DFT results

Calculations on Ga2Al2As3Sb [Cmm2, #35] (+1% [010] uniaxial strain) with DFT-HSE06 yield a theoretical band gap of 1.10 eV. Calculations on LiAgIn2 [Fm-3m] with DFT-r2SCAN (remark: without LO-TO splitting) yield a maximum zone-center phonon frequency (no LO-TO splitting) of 250 1/cm.